Simulation summary

| crystal | symmetry | method | remark | result |
|---|---|---|---|---|
| Al3IrCo2 | #164 | LAK | doubtful | density of states within about 0.4 eV of the Fermi level 0.319 states/eV per atom |
| Mo | #229 | LAK | - | density of states within about 0.4 eV of the Fermi level 0.555 states/eV per atom |
| Ta | #229 | optB88-vdW | - | density of states within about 0.4 eV of the Fermi level 1.287 states/eV per atom |
| rock-salt NbC | - | LDA | - | density of states within about 0.4 eV of the Fermi level 0.347 states/eV per atom |
| B2 VRu | Pm-3m | LDA | doubtful | density of states within about 0.4 eV of the Fermi level 1.369 states/eV per atom |
| Si4Ge3C | #215 | GFN1-xTB (tight binding) | - | density of states within about 0.4 eV of the Fermi level 0.169 states/eV per atom; energy of mixing from SiC and SiGe in the F-43m structure 138.4 meV/atom |
| PbSr | #123 | SCAN | - | density of states within about 0.4 eV of the Fermi level 0.453 states/eV per atom |
| Al3RhRu2 | #164 | PBEsol | doubtful | density of states within about 0.4 eV of the Fermi level 0.504 states/eV per atom |
| Ir3Cu | #221 | r2SCAN | - | density of states within about 0.4 eV of the Fermi level 1.305 states/eV per atom; energy of mixing from Ir and Cu in the Fm-3m structure 205.2 meV/atom |
| B2 CoAl | Pm-3m | rSCAN | - | density of states within about 0.4 eV of the Fermi level 0.454 states/eV per atom |
| rock-salt ZrC | Fm-3m | LDA | - | density of states within about 0.4 eV of the Fermi level 0.164 states/eV per atom; Drude plasma energy (mean over directions) 3.218 eV; resistivity times mean free path, ρλ (mean over directions) 30.56 10⁻¹⁶ Ω m² |
| fcc Pd | - | LDA (VWN) | doubtful | density of states within about 0.4 eV of the Fermi level 1.613 states/eV per atom |